Calculated properties

[HSE06 (relaxed in HSE06)] N dopant at the O site of amorphous In-Ga-O with cation ratio In:Ga = 1:1, on a host O site, original nearest neighbours Ga (1.88 Å), Ga (1.93 Å) and In (2.17 Å) (remark: a learned potential made the glass; not checked against measurements, and a related check on crystals missed; one site in one model): transition level below conduction band (+1/0) = 0.41 eV, transition level below conduction band (0/-1) = 0.88 eV, transition level above valence band (+1/-1) = 2.26 eV, transition level above valence band (+1/0) = 2.49 eV, transition level above valence band (0/-1) = 2.02 eV
[HSE06] oxygen interstitial in low-density a-InGaZnO4 with a density of 5.53 g cm⁻³, at a site where it rests at charge 0 as a peroxide ion, with O bonded to Zn at 1.98 Å, In at 2.17 Å, and O bonded to Ga at 1.99 Å, Zn at 2.05 Å, In at 2.57 Å (remark: a learned potential made the glass; not checked against measurements, and a related check on crystals missed; a single hole may be bound too weakly; one site in one model): transition level below conduction band (0/-1) = 0.36 eV, transition level below conduction band (-1/-2) = 1.40 eV, transition level above valence band (0/-1) = 2.31 eV, transition level above valence band (-1/-2) = 1.27 eV
[HSE06 (relaxed in HSE06)] an interstitial O2 molecule in amorphous In-Ga-Zn oxide (In:Ga:Zn = 1:2:1), at a site beside a void where it rests at charge 0 as a triplet O2 molecule, with O bonded to no metal, and O bonded to Zn at 2.46 Å (remark: a learned potential made the glass; not checked against measurements, and a related check on crystals missed; one site in one model): transition level below conduction band (0/-2) = 0.61 eV, transition level below conduction band (0/-1) = 0.59 eV, transition level below conduction band (-1/-2) = 0.63 eV
[HSE06] Cl on O's site in amorphous In-Ga oxide (In:Ga = 1:2), at an O site originally bonded to Ga at 1.94 Å, Ga at 1.97 Å, In at 2.19 Å (remark: a learned potential made the glass; not checked against measurements; one site in one model; includes a lasting rearrangement of the glass): transition level below conduction band (+1/-1) = -0.76 eV
[HSE06] fluorine substituting for oxygen in amorphous indium gallium zinc oxide (In:Ga:Zn = 1:3:2), O site, original bond lengths 1.84 Å (Ga), 1.89 Å (Zn), 2.16 Å (In) (remark: a learned potential made the glass; not checked against measurements; one site in one model; may include the glass's own relaxation; the ion has left its site, so it's more like an interstitial near a neutral vacancy): transition level below conduction band (+1/-1) = -0.33 eV
[HISS] N dopant at the O site of amorphous In-Zn-O with cation ratio In:Zn = 1:3, O site, d(O–Zn) = 1.97, 1.99, 2.06 Å and d(O–In) = 2.22 Å in the defect-free cell (remark: a learned potential made the glass; not checked against measurements, and a related check on crystals missed; a single hole may be bound too weakly; one site in one model): transition level below conduction band (+1/0) = 1.12 eV, transition level below conduction band (0/-1) = 1.30 eV, transition level above valence band (+1/0) = 1.92 eV, transition level above valence band (0/-1) = 1.73 eV
[DD-PBE0] oxygen interstitial defect in a-Ga-Zn-O, Ga/Zn = 2/1, site with a peroxide configuration at q = 0, one O bonded to two Ga (1.85, 1.97 Å), the other to Zn (2.03 Å) and Ga (2.13 Å) (remark: a learned potential made the glass; not checked against measurements, and a related check on crystals missed; a single hole may be bound too weakly; one site in one model): transition level below conduction band (0/-1) = 0.99 eV, transition level below conduction band (-1/-2) = 3.01 eV, transition level above valence band (0/-1) = 3.18 eV, transition level above valence band (-1/-2) = 1.16 eV
[HSE06] N dopant at the O site of amorphous In-Zn-O with cation ratio In:Zn = 1:1, O site, originally CN = 4 with r(O–In) = 2.08, 2.09, 2.26, 2.33 Å (remark: a learned potential made the glass; not checked against measurements, and a related check on crystals missed; a single hole may be bound too weakly; one site in one model): transition level below conduction band (+1/0) = 0.64 eV, transition level above valence band (+1/0) = 1.29 eV
[r²SCAN] interstitial O in amorphous In-Ga-Zn oxide (In:Ga:Zn = 5:1:6), at a site where it rests at charge 0 as a peroxide ion, with O bonded to In at 2.20 Å, In at 2.28 Å, In at 2.55 Å, and O bonded to In at 2.23 Å, In at 2.28 Å, Zn at 2.40 Å (remark: a learned potential made the glass; not checked against measurements, and a related check on crystals missed; a single hole may be bound too weakly; one site in one model): transition level below conduction band (0/-1) = 0.03 eV, transition level above valence band (0/-1) = 1.08 eV
[dielectric-dependent range-separated hybrid r2SCAN] an adatom of Sn on free-standing monolayer h-BN (remark: the conduction band edge is a weakly bound state; such values missed their lab check): transition level below conduction band (+2/+1) = 7.88 eV, transition level below conduction band (+1/0) = 5.29 eV, transition level below conduction band (0/-1) = 1.62 eV
[HSE06] self-trapped holes (a peroxide at charge +2) in amorphous Ga2O3, on atoms within a few Å of an O site at the top of the valence band, originally bonded to Ga at 1.84 Å, Ga at 1.90 Å (remark: a learned potential made the glass; not checked against measurements, and a related check on crystals missed; a single hole may be bound too weakly; one site in one model; includes a lasting rearrangement of the glass): transition level below conduction band (+2/+1) = 2.34 eV, transition level below conduction band (+1/0) = 2.43 eV, transition level above valence band (+2/+1) = 1.10 eV, transition level above valence band (+1/0) = 1.01 eV
[HSE06 (relaxed in HSE06)] amorphous indium gallium zinc oxide (In:Ga:Zn = 3:2:1 in atomic ratio) with interstitial oxygen, at a site where it rests at charge 0 as a peroxide ion, with O bonded to In at 2.15 Å, Zn at 2.17 Å, In at 2.55 Å, and O bonded to Ga at 1.88 Å, Zn at 2.19 Å (remark: a learned potential made the glass; not checked against measurements, and a related check on crystals missed; the RPA puts such levels lower in energy; one site in one model): transition level below conduction band (0/-2) = 0.85 eV